Computed values

* hexagonal Ga2S3 (space group P61), neutral S vacancy, site 6a at 0.01 0.67 0.71, S-rich: r2SCAN E_form 1.65 eV